Calculated properties

formula  symmetry  functional  remark  result
NdMgPt  P-62m  r2SCAN meta-GGA  -  elastic constant (C11) 108 GPa; elastic constant (C12) 65.6 GPa; elastic constant (C13) 72.0 GPa; elastic constant (C33) 113 GPa; elastic constant (C44) 31.8 GPa
calcium nickel phosphide (CaNi$_3$P$_2$)  C2/m, No. 12  r2SCAN meta-GGA  -  elastic constant (C11) 227 GPa; elastic constant (C12) 86.9 GPa; elastic constant (C13) 93.6 GPa; elastic constant (C22) 242 GPa; elastic constant (C23) 78.1 GPa; elastic constant (C33) 205 GPa
ErCu2Ge2  #139  r2SCAN meta-GGA  -  elastic constant (C11) 192 GPa; elastic constant (C12) 64.9 GPa; elastic constant (C13) 79.6 GPa; elastic constant (C33) 196 GPa; elastic constant (C44) 69.6 GPa; elastic constant (C66) 51.4 GPa
ordered Sr$_{0.1875}$Ca$_{0.8125}$  Amm2, No. 38  r2SCAN meta-GGA  -  elastic constant (C44) 14.9 GPa; elastic constant (C55) 16.0 GPa; elastic constant (C66) 16.2 GPa
CaLa$_2$Cr$_2$Ti$_2$O$_{12}$  C2, No. 5  r²SCAN+U  -  elastic constant (C11) 333 GPa; elastic constant (C12) 115 GPa; elastic constant (C13) 107 GPa; elastic constant (C22) 311 GPa; elastic constant (C23) 144 GPa; elastic constant (C33) 331 GPa
Ni(NH3)2Br2  C2/m  r²SCAN+U+rVV10  -  elastic constant (C44) 14.9 GPa; elastic constant (C55) 13.1 GPa; elastic constant (C66) 14.9 GPa; elastic constant (C15) 3.3 GPa; elastic constant (C25) 3.5 GPa; elastic constant (C35) 2.1 GPa
barium calcium fluoride (Ba$_2$CaF$_8$)  Cm, No. 8  r2SCAN meta-GGA  -  elastic constant (C46) 7.7 GPa
CaTi(PO$_4$)$_2$  C2/m, No. 12  r2SCAN meta-GGA  -  elastic constant (C44) 68.4 GPa; elastic constant (C55) 52.5 GPa; elastic constant (C66) 59.4 GPa; elastic constant (C15) -26.5 GPa; elastic constant (C25) -25.8 GPa; elastic constant (C35) -10.4 GPa
YMgPdCu intermetallic  F$\bar{4}$3m, No. 216  r2SCAN meta-GGA  -  elastic constant (C11) 117 GPa; elastic constant (C12) 68.6 GPa; elastic constant (C44) 16.6 GPa
Y$_2$InBi intermetallic  Cmcm, No. 63  r²SCAN+rVV10  -  elastic constant (C44) 24.4 GPa; elastic constant (C55) 64.7 GPa; elastic constant (C66) 23.5 GPa
C$_{12}$H$_{12}$Cl$_2$CoN$_2$  P$\bar{1}$, No. 2  r²SCAN+rVV10  -  elastic constant (C45) -2.7 GPa; elastic constant (C46) 0.2 GPa; elastic constant (C56) -0.2 GPa
La$_3$Au$_4$Al$_7$ intermetallic  C2/m, No. 12  r2SCAN meta-GGA  -  elastic constant (C11) 164 GPa; elastic constant (C12) 50.0 GPa; elastic constant (C13) 50.8 GPa; elastic constant (C22) 178 GPa; elastic constant (C23) 68.2 GPa; elastic constant (C33) 154 GPa
SbO(AsO$_4$)  C2/c, No. 15  r2SCAN meta-GGA  -  elastic constant (C44) 29.6 GPa; elastic constant (C55) 89.7 GPa; elastic constant (C66) 42.4 GPa; elastic constant (C15) 16.4 GPa; elastic constant (C25) 34.0 GPa; elastic constant (C35) -21.3 GPa
C8H12FNO4S  P-1  r²SCAN+rVV10  -  elastic constant (C45) 1.6 GPa; elastic constant (C46) 0.1 GPa; elastic constant (C56) -1.6 GPa
Ba$_4$O$_3$F$_2$  C2/m, No. 12  r2SCAN meta-GGA  -  elastic constant (C46) -3.9 GPa
strontium rhodium oxide (Sr$_2$RhO$_4$)  I4$_1$/acd, No. 142  r2SCAN meta-GGA  -  elastic constant (C11) 196 GPa; elastic constant (C12) 98.6 GPa; elastic constant (C13) 91.3 GPa; elastic constant (C33) 229 GPa; elastic constant (C44) 49.7 GPa; elastic constant (C66) 86.7 GPa
lithium thallium chromium oxide (LiTlCrO$_4$)  P6$_3$, No. 173  r2SCAN meta-GGA  -  elastic constant (C11) 44.3 GPa; elastic constant (C12) 22.5 GPa; elastic constant (C13) 23.1 GPa; elastic constant (C33) 66.1 GPa; elastic constant (C44) 12.9 GPa
ordered Sr$_{1.5}$Ca$_{0.5}$ReN$_3$  P$\bar{3}$m1, No. 164  r2SCAN meta-GGA  elastically unstable  elastic constant (C11) 133 GPa; elastic constant (C12) 58.6 GPa; elastic constant (C13) 43.1 GPa; elastic constant (C33) 116 GPa; elastic constant (C44) -16.7 GPa; elastic constant (C14) -16.2 GPa
Ca$_2$Pd$_4$ZnSn$_3$ intermetallic  P$\bar{4}$m2, No. 115  r2SCAN meta-GGA  -  elastic constant (C11) 104 GPa; elastic constant (C12) 61.4 GPa; elastic constant (C13) 88.6 GPa; elastic constant (C33) 110 GPa; elastic constant (C44) 13.5 GPa; elastic constant (C66) 12.1 GPa
Rh$_4$CuAl$_3$ intermetallic  R$\bar{3}$m, No. 166  r2SCAN meta-GGA  -  elastic constant (C11) 368 GPa; elastic constant (C12) 147 GPa; elastic constant (C13) 131 GPa; elastic constant (C33) 377 GPa; elastic constant (C44) 99.8 GPa; elastic constant (C14) -21.2 GPa
barium mercury sulfide (Ba$_2$HgS$_3$)  Pnma, No. 62  r²SCAN+rVV10  -  elastic constant (C44) 23.5 GPa; elastic constant (C55) 27.2 GPa; elastic constant (C66) 31.1 GPa
EuBi$_2$ intermetallic  I4$_1$/amd, No. 141  r²SCAN+rVV10  -  elastic constant (C11) 76.9 GPa; elastic constant (C12) 39.8 GPa; elastic constant (C13) 28.4 GPa; elastic constant (C33) 58.6 GPa; elastic constant (C44) 23.7 GPa; elastic constant (C66) 38.9 GPa
ScP$_2$O$_7$  P2$_1$, No. 4  r2SCAN meta-GGA  -  elastic constant (C44) 49.2 GPa; elastic constant (C55) 17.6 GPa; elastic constant (C66) 47.2 GPa; elastic constant (C15) -13.4 GPa; elastic constant (C25) -15.5 GPa; elastic constant (C35) -12.2 GPa
CuSO$_4$·H$_2$O  P$\bar{1}$, No. 2  r2SCAN meta-GGA  -  elastic constant (C44) 24.1 GPa; elastic constant (C55) 25.4 GPa; elastic constant (C66) 25.9 GPa; elastic constant (C14) -7.6 GPa; elastic constant (C15) 3.9 GPa; elastic constant (C16) -6.1 GPa
BaCa$_2$Au$_3$ intermetallic  Cmmm, No. 65  r2SCAN meta-GGA  -  elastic constant (C44) 19.0 GPa; elastic constant (C55) 20.4 GPa; elastic constant (C66) 16.6 GPa
CdPo  F$\bar{4}$3m, No. 216  r²SCAN+rVV10  -  elastic constant (C11) 45.8 GPa; elastic constant (C12) 33.3 GPa; elastic constant (C44) 15.8 GPa
MgZn4Ga2  P-1  r2SCAN meta-GGA  -  elastic constant (C45) 0.2 GPa; elastic constant (C46) 0.4 GPa; elastic constant (C56) -3.5 GPa
(C$_4$H$_8$N$_{10}$)Cl$_2$·2H$_2$O  P$\bar{1}$, No. 2  r²SCAN+rVV10  -  elastic constant (C11) 31.4 GPa; elastic constant (C12) 19.0 GPa; elastic constant (C13) 8.4 GPa; elastic constant (C22) 23.3 GPa; elastic constant (C23) 6.5 GPa; elastic constant (C33) 66.0 GPa
copper nickel selenide (CuNi$_4$Se$_8$)  F$\bar{4}$3m, No. 216  r2SCAN meta-GGA  -  elastic constant (C11) 91.4 GPa; elastic constant (C12) 50.1 GPa; elastic constant (C44) 28.1 GPa
Sr3Cu2RuO9  P-3m1  r2SCAN meta-GGA  -  elastic constant (C11) 263 GPa; elastic constant (C12) 108 GPa; elastic constant (C13) 96.6 GPa; elastic constant (C33) 268 GPa; elastic constant (C44) 69.7 GPa; elastic constant (C14) 13.7 GPa
CsTiCl3  C2/m  r²SCAN+U+rVV10  -  elastic constant (C44) 5.0 GPa; elastic constant (C55) 4.9 GPa; elastic constant (C66) 10.6 GPa; elastic constant (C15) -0.1 GPa; elastic constant (C25) 0.1 GPa; elastic constant (C35) 0.4 GPa
ordered Y$_3$PTe$_{0.5}$Se$_{1.5}$  C2/m, No. 12  r2SCAN meta-GGA  -  elastic constant (C11) 168 GPa; elastic constant (C12) 29.5 GPa; elastic constant (C13) 35.0 GPa; elastic constant (C22) 143 GPa; elastic constant (C23) 65.2 GPa; elastic constant (C33) 132 GPa